Calculated properties

triclinic copper nickel oxide (CuNi9O10) in P-1 was studied in r²SCAN+U, where its r.m.s. amplitude of vibration of oxygen parallel to the a axis at 298 K equals 0.070 Å, its rms displacement of O along the b axis at 298 K equals 0.071 Å and its square root of the c-axis mean-square displacement (MSD) of O at 298 K equals 0.074 Å. Within r²SCAN, orthorhombic Na3VOS3 in Cmc21 is found to have a r.m.s. amplitude of vibration of oxygen parallel to the a axis at 298 K of 0.124 Å, an rms displacement of O along the b axis at 298 K of 0.135 Å, a square root of the c-axis mean-square displacement (MSD) of O at 298 K of 0.111 Å, a r.m.s. amplitude of vibration of sulfur parallel to the a axis at 298 K of 0.129 Å, an rms displacement of S along the b axis at 298 K of 0.135 Å and a square root of the c-axis mean-square displacement (MSD) of S at 298 K of 0.142 Å.